| crystal | space group | case | functional | result |
|---|---|---|---|---|
| rhombohedral Fe-Pb compound Fe$_{3}$Pb$_{2}$ | R$\bar{3}$m | on the lattice of Fe3Sn2 | r²SCAN | electronic DOS in a window of about ±0.2 eV centered on the Fermi energy 0.422 states/eV per atom; spin polarization around the Fermi energy -1.64 %; largest on-site spin moment 2.495 Bohr magnetons |
| In2Ga4AlAs7 | R3m | - | GGA-PBEsol | calculated VBM–CBM gap 0.00 eV |
| monoclinic iron niobium sulfide FeNb$_{2}$S$_{6}$ | Cm | +1.6% uniaxial strain along [010] | vdW-DF-C09 | m$_{e}$* 0.51 mₑ |
| spinel CdIn2O4 | Fd-3m | - | HSE | calculated E$_{g}$ (direct) 2.608 eV |
| rhombohedral SnSi$_{6}$C$_{3}$ | R3m | - | r2SCAN+rVV10 | V/N 14.6 Å³/atom |
| trigonal mercury lead sulfide HgPbS | P3m1 | - | rev-vdW-DF2 | lowest photon energy hν with α ≥ 10 μm⁻¹ 1.287 eV; reflectivity at 589 nm 47.26 %; refractive index n (λ = 589 nm) 4.557; extinction coefficient κ (λ = 589 nm) 1.919; refractive index n (λ = 193 nm) 0.656; extinction coefficient κ (λ = 193 nm) 1.442 |
| Zr2BiSb3 | Fmm2 | - | r²SCAN | formation energy per atom -0.53 eV/atom |
| cubic Co-Pt compound Co$_{7}$Pt | Fm$\bar{3}$m | - | GGA-PBEsol | electronic DOS in a window of about ±0.2 eV centered on the Fermi energy 1.161 states/eV per atom; spin polarization around the Fermi energy -73.49 %; largest on-site spin moment 1.814 Bohr magnetons |